Crystal & Space group & Functional & Remark & Result \\
\hline
Sc1 Zn6 Zr2 & P6/mmm & TM & doubtful: the cell isn't fully relaxed & volume 17 Å³/atom \\
Al5 As4 In2 P3 & R3m & PET-OMAD-S (machine-learned potential) & - & bulk modulus 69 GPa \\
Al2 Ga2 In3 Sb7 & R3m & HSE06 & - & computed smallest direct gap 0.562 eV \\
Ge2 Ta1 Ti3 & P$\bar{3}$m1 & HSE06 & - & computed band gap 0.0 eV \\